{"formula": "Ta3Hf3C2N", "sg": "P3", "xc": "PBEsol", "formation energy [eV/atom]": -0.82}
{"formula": "Mg3H4O5", "sg": "P-3m1", "case": "+2.4% uniaxial deformation along [1-100], cell otherwise fixed", "xc": "PBE+D3(BJ)", "mean distance to the nearest neighbour [Å]": 1.346, "shortest distance from O to its first shell of neighbours [Å]": 0.969, "longest distance from O to its first shell of neighbours [Å]": 2.208}
{"formula": "AsScSe2Te", "sg": "R3m", "xc": "optB88-vdW", "mean electron effective mass [m_e]": 0.28}
{"formula": "Hf2N2Te", "sg": "P-3m1", "xc": "r2SCAN", "elastic constant C33 [GPa]": 251.8, "elastic constant C44 [GPa]": 84.11, "Poisson's ratio (Hill average)": 0.281, "longitudinal speed of sound in a polycrystal [km/s]": 4.960, "transverse speed of sound in a polycrystal [km/s]": 2.739, "elastic Debye temperature [K]": 358.8}